We ran PET-OMat-S (machine-learned potential) on KNaLiP [R3m] and found that its bulk modulus B is 17 GPa.